Calculations on the reaction [C2H3O2]* + HfCl4 → Cl* + [C2H3O2]HfCl3 at a full inhibitor layer of acetic acid (bound by AcOH + OH* → C2H3O2* + H2O; 3.4 per nm²) on a-SiO2 (4.1 OH/nm²) (surface cell area 1.45 nm², p = 10 Pa) with transition-state theory on ωB97M-V//r2SCAN+rVV10 (remark: not checked against measurements; an unconfirmed saddle; one patch of a glass that a learned potential made; the separated products may be too high; the slab has a lower form; with estimated vibrations) yield a log10 of the net rate per site in s⁻¹, ignoring competing reactions (150 °C) of -1.3, a log10 of the net rate per site in s⁻¹, ignoring competing reactions (250 °C) of 1.3 and a log10 of the net rate per site in s⁻¹, ignoring competing reactions (350 °C) of 1.3. With transition-state theory on optB88-vdW//r2SCAN+rVV10, we obtain for the reaction Mo(CO)6 → MoC6O6(NH2)* (in which the surface's Si-N bond parts, with what it took from the surface in brackets) at a full inhibitor layer of acetic acid (bound by AcOH + NH2* → C2H3O2* + NH3; 4.3 per nm²) on NH2/NH-terminated amorphous Si3N4 (4.3 NH2/nm², 4.3 NH/nm²) (surface cell area 1.16 nm², p = 10 Pa) (remark: not checked against measurements; its edge-sharing tetrahedra may be unusually reactive; one patch of a glass that a learned potential made; the slab has a lower form; with estimated vibrations) a log10 of the net rate per site in s⁻¹, ignoring competing reactions (150 °C) of -12.5, a log10 of the net rate per site in s⁻¹, ignoring competing reactions (250 °C) of -10.2 and a log10 of the net rate per site in s⁻¹, ignoring competing reactions (350 °C) of -8.9.